Computed values

Formula, Symmetry, Method, Result
ZrSn₂SiO₈, "Cmm2, #35", DFT-r2SCAN, volume 11.2 Å³ per atom
La₂CuGaSb, "P4/mmm, #123", MACE-MPA-0 (machine-learned potential), enthalpy of formation -0.47 eV atom⁻¹